Calculated properties

Q: What does DFT-r2SCAN give for Cu3AsSe3 [R3c]?
A: The CBM effective mass is 0.35 mₑ.

Task: estimate the DFT-PBEsol result for Bi2InGaO6 [#187].
Answer: CBM effective mass 0.38 mₑ